DFT results

[HSE12s] (010) monoclinic CsH2N surface (P2_1/m), d_slab = 10.4 Å: computed bandgap = 2.83 eV
[HSE06] hexagonal LaAg5 (P6/mmm), magnesium atom occupying a silver lattice site (Mg_Ag) (6-fold site), 1-in-30 replacement (remark: doubtful): substitution energy = -0.13 eV
[r²SCAN] rhombohedral Y2VIr3 (R-3m), neutral yttrium vacancy defect (Va_Y), supercell size: 24 atoms: DOS near EF (about ±0.4 eV) = 0.614 states/eV per atom
[HSE06] (100) monoclinic Sr2PtZn surface (P2_1/m), d_slab = 5.8 Å: WF = 2.96 eV
[PET-OMAD-S (machine-learned potential)] triclinic Pb2AuI7 (P-1): E_form = -0.55 eV atom⁻¹
[HSEsol] rhombohedral MgNi2Cu3 (R-3m): DOS near EF (about ±0.4 eV) = 0.422 states/eV per atom
[rev-vdW-DF2] HfSn3S4Se4 (P3m1), neutral Sn vacancy (site 2 of 3), 36-atom cell, from the pure elements: E_form = 2.62 eV
[TPSS] (0001) hexagonal MoGe2 surface (P6_222), d_slab = 9.0 Å (remark: doubtful: it includes the strain energy of another functional's geometry): E_surf = 1.58 J/m^2